compound, symmetry, theory, volume [Å³/atom]
TlLa2InO6, P21/c, DFT (r2SCAN), 14.6
CsCuAmSe3, "Cmcm, no. 63", r2SCAN+rVV10, 29.0
KRhHCl6, P1, r2SCAN+rVV10, 23.7
YbCu3Mn4O12, Im-3, r2SCAN+U, 9.5